hafnium zirconate (Pc, monoclinic), Cr replacing Hf, polar orthorhombic phase, Hf and Zr in alternate (001) planes, charge +1, spin 1/2, about C1 symmetry, nucleus: Zr with 7 O at 2.03 to 2.30 Å, 3.33 Å from the atom with the most spin by HSE (remark: hardly checked against measurements for such a metal; may be spin-contaminated; the isotropic part lacks core polarization) → axial ⁹¹Zr hyperfine coupling b (A∥ = a + 2b) -1.32 MHz
monoclinic ZrO2 (P21/c), Cl on O's site next to interstitial H, charge -1, spin 1/2, on the O site with 3 Zr at a mean 2.09 Å, about C1 symmetry, nucleus: Zr with 7 O at 2.05 to 2.34 Å and 1 Cl at 3.28 Å, 4.02 Å from the atom with the most spin by PBEsol on HSE06 geometries (remark: hardly checked against measurements for such a metal; the orbital term is left out, and may be large; the isotropic part lacks core polarization) → axial ⁹¹Zr hyperfine coupling b (A∥ = a + 2b) 1.40 MHz